Benchmark for spinel Dy2CdS4

Density: calculated: r²SCAN 5.3 g/cm³; r²SCAN+rVV10 5.36 g/cm³ | experiment: 5.28 g/cm³ (spinel, calculated from lattice parameter); 5.22 g/cm³ (spinel, experimental)